Ni3 S2 Sb1 Sn1 (space group R-3m, No. 166), spin-unpolarized
functional: r2SCAN+rVV10
theoretical density: 6.96 g cm⁻³
atomization energy per atom: 4.23 eV atom⁻¹
total density of states (TDOS) at E_F: 0.33 per eV per atom

Li1 Lu5 O12 Ti2 (space group P2_1/c, No. 14)
functional: r2SCANh
magnetic moment per atom: 0.00 μB per atom

B4 Co1 Th1 (space group Cmmm, No. 65)
functional: DFT (r2SCAN)
bulk modulus B_0: 203 GPa

Cr3 Fe3 O8 (space group P-42m, No. 111)
functional: r2SCAN+U
remark: the magnetic order is undecided
magnetic moment per atom: 0.43 μB per atom